First-principles data

## the reactant complex of the gas-phase reaction Si(OCH3)3(CH2CH2CH3) + C6H5OH → Si(OCH3)2(OC6H5)(CH2CH2CH3) + CH3OH, singlet; second reactant: a molecular model of a phenolic hydroxyl; surface modeled: an oxidised carbon mask, or a resist
ωB97X-D3(BJ) results
distance between the H and O atoms that become bonded in the reaction: 1.82 Å
bond order (Mayer) of the H–O bond formed on going from reactants to products: 0.06

## reactant complex of the gas-phase reaction Hf(CH3CH(CH3)O)4 + SiH3OH → Hf(CH3CH(CH3)O)3(OSiH3) + CH3CH(CH3)OH, singlet; second reactant: a molecular model of a lone silanol, in its smallest model; surface modeled: silica
ωB97X-D3(BJ) results
distance between the H and O atoms that become bonded in the reaction: 3.25 Å
bond order (Mayer) of the H–O bond formed on going from reactants to products: 0.00

## product complex of the gas-phase reaction Si(CH3)3(OCH3) + Si(OH)(NH2)3 → Si(CH3)3(OSi(NH2)3) + CH3OH, singlet; second reactant: a molecular model of a silanol on nitride; surface modeled: silicon nitride
ωB97X-D3(BJ) results
distance between the H and O atoms that become bonded in the reaction: 0.98 Å
bond order (Mayer) of the H–O bond formed on going from reactants to products: 0.90

## the gas-phase reaction Ru(cymene) + Si(OH)4 → RuH(OSi(OH)3)(cymene), second reactant: a molecular model of a silanol, in a model with no Si-H; surface modeled: silica; cymene: p-cymene
ωB97X-D3(BJ) results
second reactant's reacting H–O bond length: 0.96 Å
Mayer bond order (MBO) of the reactive H–O bond in the second reactant: 0.94

## transition state of the gas-phase reaction Ru(dmbd)(CO)2 + C6H5OH → RuH(OC6H5)(dmbd)(CO)2, singlet path; second reactant: a molecular model of a phenolic hydroxyl; surface modeled: an oxidised carbon mask, or a resist; dmbd: 2,3-dimethylbutadiene
ωB97X-D3(BJ) results
breaking H–O bond length: 1.52 Å
order of the breaking hydrogen-oxygen bond from Mayer analysis: 0.21
bond-forming Ru···H distance: 1.60 Å
Mayer bond order (MBO) of the Ru–H bond being formed: 0.62
bond-forming Ru···O distance: 2.16 Å
Mayer bond order (MBO) of the Ru–O bond being formed: 0.49

## product complex of the gas-phase reaction Hf(CH3CH(CH3)O)4 + SiH3OH → Hf(CH3CH(CH3)O)3(OSiH3) + CH3CH(CH3)OH, singlet; second reactant: a molecular model of a lone silanol, in its smallest model; surface modeled: silica
ωB97X-D3(BJ) results
distance between the H and O atoms that become bonded in the reaction: 0.97 Å
bond order (Mayer) of the H–O bond formed on going from reactants to products: 0.93

## the transition state of the gas-phase reaction MoO2Br2 + SiH3OH → MoO(OSiH3)(OH)Br2, singlet path; second reactant: a molecular model of a lone silanol, in its smallest model; surface modeled: silica
ωB97X-D3(BJ) results
breaking H–O bond length: 1.24 Å
order of the breaking hydrogen-oxygen bond from Mayer analysis: 0.38
bond-forming Mo···O distance: 2.09 Å
Mayer bond order (MBO) of the Mo–O bond being formed: 0.56
bond-forming H···O distance: 1.18 Å
Mayer bond order (MBO) of the H–O bond being formed: 0.51

## gas-phase reaction CH3CH2OH + Si(OCH3)(OSiH3)3 → CH3OH + Si(OSiH3)3(OCH2CH3), second reactant: a molecular model of a methoxy group; surface modeled: silica
ωB97X-D3(BJ) results
interatomic distance R(H-O) of the newly created bond in the first product: 0.96 Å
first-product Mayer bond order for the newly created H–O bond: 0.98
length of the newly formed Si–O bond in the second product: 1.63 Å
Si–O Mayer bond order in the second product (new bond): 1.22
partial atomic charge (Hirshfeld) of the reaction-center Si in product 2: 0.60 e

## transition state (TS) of the reaction Si(OCH3)3(CH2CH2CH3)(g) + Si(OH)(NH2)3(g) → Si(NH2)3(OSi(OCH3)2(CH2CH2CH3))(g) + CH3OH(g), singlet path; second reactant: a molecular model of a silanol on nitride; surface modeled: silicon nitride
ωB97X-D3(BJ) results
bond-forming H···O distance: 1.14 Å
Mayer bond order (MBO) of the H–O bond being formed: 0.56

## the transition state of the gas-phase reaction Ru(tmm)(CO)2 + Si(OH)(NH2)3 → RuH(OSi(NH2)3)(tmm)(CO)2, singlet path; second reactant: a molecular model of a silanol on nitride; surface modeled: silicon nitride; tmm: trimethylenemethane
ωB97X-D3(BJ) results
breaking H–O bond length: 1.63 Å
order of the breaking hydrogen-oxygen bond from Mayer analysis: 0.16
bond-forming Ru···H distance: 1.59 Å
Mayer bond order (MBO) of the Ru–H bond being formed: 0.59
bond-forming Ru···O distance: 2.12 Å
Mayer bond order (MBO) of the Ru–O bond being formed: 0.49

## gas-phase reaction Ru(C6H6) + C6H5OH → RuH(OC6H5)(C6H6), second reactant: a molecular model of a phenolic hydroxyl; surface modeled: an oxidised carbon mask, or a resist
ωB97X-D3(BJ) results
hydrogen–oxygen distance across the broken bond in the product: 2.43 Å
MBO of the broken H–O bond in the product: 0.03
distance between the newly bonded Ru and H atoms in the product: 1.61 Å
Ru-H Mayer BO (bond formed, product): 0.92
distance between the newly bonded Ru and O atoms in the product: 1.93 Å
Ru-O Mayer BO (bond formed, product): 0.74

## the gas-phase reaction CoCp(CO) + C6H5OH → CoH(OC6H5)Cp(CO), second reactant: a molecular model of a phenolic hydroxyl; surface modeled: an oxidised carbon mask, or a resist
ωB97X-D3(BJ) results
hydrogen–oxygen distance across the broken bond in the product: 2.39 Å
MBO of the broken H–O bond in the product: 0.00
distance between the newly bonded Co and H atoms in the product: 1.44 Å
Co-H Mayer BO (bond formed, product): 0.82
distance between the newly bonded Co and O atoms in the product: 1.87 Å
Co-O Mayer BO (bond formed, product): 0.75

## the reactant complex of the gas-phase protolysis Rh(acac)(cod) + HI → Rh(cod)I + Hacac, singlet; Hacac: acetylacetone (enol), acac: acetylacetonate, cod: 1,5-cyclooctadiene
ωB97X-D3(BJ) results
distance between the H and O atoms that become bonded in the reaction: 2.62 Å
bond order (Mayer) of the H–O bond formed on going from reactants to products: 0.00

## the gas-phase silylation MoO2(acac)2 + SiH4 → MoO2(SiH3)(acac) + Hacac, Hacac: acetylacetone (enol), acac: acetylacetonate
ωB97X-D3(BJ) results
length of the newly formed H–O bond in the second product: 1.01 Å
H–O Mayer bond order in the second product (new bond): 0.86

## gas-phase reaction Ru(C6H6) + Si(OH)4 → RuH(OSi(OH)3)(C6H6), second reactant: a molecular model of a silanol, in a model with no Si-H; surface modeled: silica
ωB97X-D3(BJ) results
second reactant's reacting H–O bond length: 0.96 Å
Mayer bond order (MBO) of the reactive H–O bond in the second reactant: 0.94

## product complex of the gas-phase protolysis Rh(C2H4)2(acac) + CH3OH → Rh(C2H4)2(CH3O) + Hacac, singlet; Hacac: acetylacetone (enol), acac: acetylacetonate
ωB97X-D3(BJ) results
distance between the H and O atoms that become bonded in the reaction: 1.00 Å
bond order (Mayer) of the H–O bond formed on going from reactants to products: 0.89

## gas-phase reaction CH3CH2OH + Si(NH2)4 → NH3 + Si(NH2)3(OCH2CH3), second reactant: a molecular model of an amino group; surface modeled: silicon nitride
ωB97X-D3(BJ) results
distance between the H and O atoms of the reacting bond in the first reactant: 0.96 Å
Mayer bond order of the reacting H-O bond in the first reactant: 0.98
second reactant's reacting Si–N bond length: 1.72 Å
Mayer bond order (MBO) of the reactive Si–N bond in the second reactant: 1.18
Hirshfeld atomic charge q(Si) in the second reactant: 0.46 e

## transition state of the gas-phase silylation Ru(acac)2(CO)2 + SiH4 → Ru(SiH3)(acac)(CO)2 + Hacac, singlet path; Hacac: acetylacetone (enol), acac: acetylacetonate
ωB97X-D3(BJ) results
bond-forming H···O distance: 1.44 Å
Mayer bond order (MBO) of the H–O bond being formed: 0.27

## transition state of the gas-phase reaction RuO4 + HOSiH2OSiH2OH → RuO3(OSiH2OSiH2OH)(OH), singlet path; path: proton relay through the neighboring OH; second reactant: a molecular model of a pair of neighbouring silanols; surface modeled: silica
ωB97X-D3(BJ) results
H-O distance (shorter forming bond): 1.04 Å
H-O Mayer bond order (shorter forming bond): 0.77
H-O distance (longer forming bond): 1.16 Å
H-O Mayer bond order (longer forming bond): 0.57

## transition state of the gas-phase reaction MoO2Br2 + Si(OH)(CH3)(OSiH3)2 → MoO(OSi(CH3)(OSiH3)2)(OH)Br2, singlet path; second reactant: a molecular model of a silanol beside a methyl; surface modeled: a low-k organosilicate
ωB97X-D3(BJ) results
breaking H–O bond length: 1.28 Å
order of the breaking hydrogen-oxygen bond from Mayer analysis: 0.34
bond-forming Mo···O distance: 2.11 Å
Mayer bond order (MBO) of the Mo–O bond being formed: 0.55
bond-forming H···O distance: 1.16 Å
Mayer bond order (MBO) of the H–O bond being formed: 0.53

## the gas-phase reaction CH3C(O)OH + cyclo[OSiH2OSiH2OSiH2] → CH3C(O)OSiH2OSiH2OSiH2OH, second reactant: a molecular model of a siloxane ring of three Si; surface modeled: silica
ωB97X-D3(BJ) results
distance between the H and O atoms of the reacting bond in the first reactant: 0.97 Å
Mayer bond order of the reacting H-O bond in the first reactant: 0.95
second reactant's reacting Si–O bond length: 1.64 Å
Mayer bond order (MBO) of the reactive Si–O bond in the second reactant: 1.11
net atomic charge of the reacting Si in reactant 2 by Hirshfeld partitioning: 0.51 e

## transition state of the gas-phase reaction MoO2Br2 + Si(OH)(NH2)3 → MoO(OSi(NH2)3)(OH)Br2, singlet path; second reactant: a molecular model of a silanol on nitride; surface modeled: silicon nitride
ωB97X-D3(BJ) results
remark: another of the model's groups binds in the highest saddle, which may lie too low
breaking H–O bond length: 1.31 Å
order of the breaking hydrogen-oxygen bond from Mayer analysis: 0.30
bond-forming Mo···O distance: 2.31 Å
Mayer bond order (MBO) of the Mo–O bond being formed: 0.41
bond-forming H···O distance: 1.14 Å
Mayer bond order (MBO) of the H–O bond being formed: 0.60

## gas-phase reaction MoO2Br2 + HOSiH2OSiH2OH → MoO(OSiH2OSiH2OH)(OH)Br2, second reactant: a molecular model of a pair of neighbouring silanols; surface modeled: silica
ωB97X-D3(BJ) results
remark: the new group bends back onto the metal, which a surface may not allow
hydrogen–oxygen distance across the broken bond in the product: 3.24 Å
MBO of the broken H–O bond in the product: 0.00
distance between the newly bonded Mo and O atoms in the product: 1.85 Å
Mo-O Mayer BO (bond formed, product): 0.95
distance between the newly bonded H and O atoms in the product: 0.97 Å
H-O Mayer BO (bond formed, product): 0.92

## transition state of the gas-phase reaction CH3C(O)OH + Si(OH)3(Si(OH)3) → SiH(OH)3 + Si(OH)3(OC(O)(CH3)), singlet path; second reactant: a molecular model of an oxygen vacancy, which is an Si-Si bond; surface modeled: silica
ωB97X-D3(BJ) results
breaking H–O bond length: 1.10 Å
order of the breaking hydrogen-oxygen bond from Mayer analysis: 0.61
r_Si–Si (bond being broken): 2.70 Å
Mayer bond order for the silicon–silicon bond being cleaved: 0.63
bond-forming H···Si distance: 1.98 Å
Mayer bond order (MBO) of the H–Si bond being formed: 0.33

## gas-phase reaction CH3CH2OH + SiCl(OSiH3)3 → HCl + Si(OSiH3)3(OCH2CH3), second reactant: a molecular model of a chloride; surface modeled: silica
ωB97X-D3(BJ) results
distance between the H and O atoms of the reacting bond in the first reactant: 0.96 Å
Mayer bond order of the reacting H-O bond in the first reactant: 0.98
second reactant's reacting Si–Cl bond length: 2.06 Å
Mayer bond order (MBO) of the reactive Si–Cl bond in the second reactant: 1.12
net atomic charge of the reacting Si in reactant 2 by Hirshfeld partitioning: 0.57 e

## transition state of the gas-phase reaction Hf(CH3O)3Cp + HOSiH2OSiH2OH → Hf(OSiH2OSiH2OH)(CH3O)2Cp + CH3OH, singlet path; second reactant: a molecular model of a pair of neighbouring silanols; surface modeled: silica
ωB97X-D3(BJ) results
bond-forming H···O distance: 1.25 Å
Mayer bond order (MBO) of the H–O bond being formed: 0.41

## the gas-phase addition MoOF4 + CH3OH → Mo(CH3O)(OH)F4
ωB97X-D3(BJ) results
hydrogen–oxygen distance across the broken bond in the product: 4.14 Å
MBO of the broken H–O bond in the product: 0.00
distance between the newly bonded Mo and O atoms in the product: 1.80 Å
Mo-O Mayer BO (bond formed, product): 1.16
distance between the newly bonded H and O atoms in the product: 0.97 Å
H-O Mayer BO (bond formed, product): 0.94

## activated complex in the gas-phase reaction between H2O and SiH(OSiH3)3 yielding H2 and Si(OH)(OSiH3)3, singlet path; second reactant: a molecular model of a hydride; surface modeled: silica
ωB97X-D3(BJ) results
breaking H–O bond length: 1.12 Å
order of the breaking hydrogen-oxygen bond from Mayer analysis: 0.54
breaking Si–H bond length: 1.73 Å
order of the breaking silicon-hydrogen bond from Mayer analysis: 0.52
hydrogen–hydrogen separation in the developing bond: 1.16 Å
Mayer bond order of the forming H-H bond: 0.36

## gas-phase proton-transfer reaction RuCl4 + CH3OH → Ru(CH3O)Cl3 + HCl
ωB97X-D3(BJ) results
second reactant's reacting H–O bond length: 0.96 Å
Mayer bond order (MBO) of the reactive H–O bond in the second reactant: 0.98

## transition state of the gas-phase reaction CoCp(CO) + Si(OH)(OSiH3)3 → CoH(OSi(OSiH3)3)Cp(CO), singlet path; second reactant: a molecular model of a lone silanol; surface modeled: silica
ωB97X-D3(BJ) results
breaking H–O bond length: 1.37 Å
order of the breaking hydrogen-oxygen bond from Mayer analysis: 0.27
bond-forming Co···H distance: 1.48 Å
Mayer bond order (MBO) of the Co–H bond being formed: 0.61
bond-forming Co···O distance: 1.94 Å
Mayer bond order (MBO) of the Co–O bond being formed: 0.52